DFT-r2SCAN predicts that ordered YIn₀.₇₅Ga₀.₂₅ [P4/mmm] (remark: metallic, and in good metals electrons carry most of the heat) has a bulk-to-shear modulus ratio of 2.43, a longitudinal wave velocity of 3.96 km s⁻¹, a transverse sound velocity of 2.04 km s⁻¹, an average sound velocity of 2.29 km s⁻¹, a θ_Debye of 231 K and a κL,min of 0.52 W m⁻¹ K⁻¹.

DFT-r2SCAN predicts that Al2 Hg1 O4 [I-4] has an O-site Vzz of -5.92 ×10²¹ V/m², an electric field gradient asymmetry η at the oxygen nucleus of 0.83, an O quadrupolar coupling constant CQ (absolute value) of 3.67 MHz and a frequency of the uppermost O NQR line of 0.998 MHz.

r2SCAN+U predicts that Cu2 Mn3 O24 P6 V1 [P1] has a Cu 3d orbital occupancy per atom of 9.2, a mean energy of the filled copper 3d states measured from the valence band edge of -4.28 eV, a Mn 3d orbital occupancy per atom of 4.8, a mean energy of the filled manganese 3d states measured from the valence band edge of -4.13 eV, a V 3d orbital occupancy per atom of 2.9 and a mean energy of the filled vanadium 3d states measured from the valence band edge of -3.64 eV.

r2SCAN shifted to the HSE06 gap gives Br1 Ca2 O4 V1 [Pbcm] a refractive index extrapolated to infinite wavelength of 1.95, a high-frequency dielectric constant of 3.79, a refractive index n (λ = 589 nm) of 1.99, a double refraction at long wavelengths of 0.048, a refractive-index anisotropy at 589 nm of 0.052 and an Abbe number of 29.